Simulation summary

We ran PET-OMAD-S+D3(BJ) (machine-learned potential) on rocksalt magnesium monosulfide and found that its orientation-averaged phonon thermal conductivity at 300 K is 25.34 W m-1 K-1 and its direction-averaged lattice contribution to the thermal conductivity at 300 K with every element isotopically pure is 26.75 W m-1 K-1.
When Al6PAs5 (space group C222) ((001) in-plane biaxial strain of -1.5%) is calculated with PET-MAD-S 1.6 (machine-learned potential), the orientation-averaged phonon thermal conductivity at 300 K is 53.59 W m-1 K-1 and the direction-averaged lattice contribution to the thermal conductivity at 300 K with every element isotopically pure is 53.59 W m-1 K-1.
When ordered Mg0.75Zn0.25O (space group C2/m) is calculated with r²SCAN, the orientation-averaged phonon thermal conductivity at 300 K is 15.38 W m-1 K-1 and the direction-averaged lattice contribution to the thermal conductivity at 300 K with every element isotopically pure is 16.04 W m-1 K-1.
We ran PET-OMAD-S+D3(BJ) (machine-learned potential) on ordered MgS0.5Te0.5 (space group I-42d) (under 3 GPa) and found that its orientation-averaged phonon thermal conductivity at 300 K is 2.559 W m-1 K-1, its in-plane (⊥ c) lattice thermal conductivity at 300 K is 2.654 W m-1 K-1, its c-axis component of the lattice thermal conductivity tensor at 300 K is 2.371 W m-1 K-1 and its direction-averaged lattice contribution to the thermal conductivity at 300 K with every element isotopically pure is 2.593 W m-1 K-1.
When 1T-hafnium(IV) sulfide (space group P-3m1) ((0001) in-plane biaxial strain of +0.75%) is calculated with PET-MAD-S 1.6+D3(BJ) (machine-learned potential), the orientation-averaged phonon thermal conductivity at 300 K is 11.96 W m-1 K-1, the in-plane (⊥ c) lattice thermal conductivity at 300 K is 16.93 W m-1 K-1, the c-axis component of the lattice thermal conductivity tensor at 300 K is 2.007 W m-1 K-1 and the direction-averaged lattice contribution to the thermal conductivity at 300 K with every element isotopically pure is 12.06 W m-1 K-1.
We ran PET-OMat-S (machine-learned potential) on ZnCdMg2O4 (space group P-4m2) (under 4 GPa) and found that its orientation-averaged phonon thermal conductivity at 300 K is 20.03 W m-1 K-1, its in-plane (⊥ c) lattice thermal conductivity at 300 K is 25.16 W m-1 K-1, its c-axis component of the lattice thermal conductivity tensor at 300 K is 9.759 W m-1 K-1 and its direction-averaged lattice contribution to the thermal conductivity at 300 K with every element isotopically pure is 21.35 W m-1 K-1.
When ZnMgLi2As2 (space group P-4m2) is calculated with r²SCAN, the orientation-averaged phonon thermal conductivity at 300 K is 5.379 W m-1 K-1, the in-plane (⊥ c) lattice thermal conductivity at 300 K is 5.816 W m-1 K-1, the c-axis component of the lattice thermal conductivity tensor at 300 K is 4.503 W m-1 K-1 and the direction-averaged lattice contribution to the thermal conductivity at 300 K with every element isotopically pure is 5.575 W m-1 K-1.
When AlGa2P2Sb (space group P3m1) (under 3 GPa) is calculated with PET-MAD-S 1.6 (machine-learned potential), the orientation-averaged phonon thermal conductivity at 300 K is 22.71 W m-1 K-1, the in-plane (⊥ c) lattice thermal conductivity at 300 K is 26.72 W m-1 K-1, the c-axis component of the lattice thermal conductivity tensor at 300 K is 14.70 W m-1 K-1 and the direction-averaged lattice contribution to the thermal conductivity at 300 K with every element isotopically pure is 23.14 W m-1 K-1.
When B5N4P (space group I-4) (uniaxial strain ∥ [001]: +1.6%) is calculated with PET-OMat-S (machine-learned potential), the orientation-averaged phonon thermal conductivity at 300 K is 161.0 W m-1 K-1, the in-plane (⊥ c) lattice thermal conductivity at 300 K is 160.0 W m-1 K-1, the c-axis component of the lattice thermal conductivity tensor at 300 K is 163.0 W m-1 K-1 and the direction-averaged lattice contribution to the thermal conductivity at 300 K with every element isotopically pure is 183.0 W m-1 K-1.
We ran PET-MAD-S 1.6 (machine-learned potential) on GaAl2P2As (space group I-4m2) (+1.5% uniaxial strain along [110]) and found that its orientation-averaged phonon thermal conductivity at 300 K is 42.83 W m-1 K-1, its in-plane (⊥ c) lattice thermal conductivity at 300 K is 49.35 W m-1 K-1 and its direction-averaged lattice contribution to the thermal conductivity at 300 K with every element isotopically pure is 43.92 W m-1 K-1.
We ran GGA-PBEsol on CdZn2O3 (space group Imm2) (remark: doubtful: differences from other cells or methods may come from unequal k-meshes, smearings or other settings) and found that its orientation-averaged phonon thermal conductivity at 300 K is 16.03 W m-1 K-1 and its direction-averaged lattice contribution to the thermal conductivity at 300 K with every element isotopically pure is 16.84 W m-1 K-1.
When ZnTe (space group F-43m) is calculated with GGA-PBEsol, the orientation-averaged phonon thermal conductivity at 300 K is 22.69 W m-1 K-1 and the direction-averaged lattice contribution to the thermal conductivity at 300 K with every element isotopically pure is 23.96 W m-1 K-1. As measured, it has a thermal conductivity of 0.18 W/(cm K) (cubic, 300 K).